First-principles data

With r²SCAN, we obtain for Ag2CaBaAs2 in P-3m1, No. 164 a theoretical energy band gap of 0.3 eV. With r²SCAN, we obtain for ZrWMo in I4mm a theoretical energy band gap of 0.0 eV. Calculations on Al4PAsSb2 in Amm2, No. 38 (using the Ga4PAsSb2 cell parameters) with TASK yield a theoretical energy band gap of 1.5 eV. With HSE06+D3, we obtain for GaBNAs in P-6m2, No. 187 (-1% (0001) biaxial strain) a theoretical energy band gap of 0.5 eV. With vdW-DF3-opt2, we obtain for Ta3Nb in P4_2/mmc, No. 131 a theoretical energy band gap of 0.0 eV. With HSE06, we obtain for cesium selenide in Fm-3m, No. 225 (using the Cs2S cell parameters) a theoretical energy band gap of 2.8 eV. With r²SCAN, we obtain for Zn2Sr2OSe2F2 in I4/mmm, No. 139 (using the Ba2Zn2OSe2F2 cell parameters) a theoretical energy band gap of 2.7 eV. Calculations on Ge2Te3 in P-31m, No. 162 with BEEF-vdW yield a theoretical energy band gap of 0.0 eV. Calculations on Cs2KRbAgAuP2 in P1 with evGW0@r2SCAN yield a theoretical energy band gap of 1.9 eV. With PBEsol, we obtain for Cd2Be2S3Se in Amm2 (at 2.5 GPa) a theoretical energy band gap of 1.6 eV. With HSE06, we obtain for GaScMg3O6 in R3m, No. 160 a theoretical energy band gap of 4.4 eV. With HSEsol, we obtain for TaNbMoRh in P4mm a theoretical energy band gap of 0.0 eV.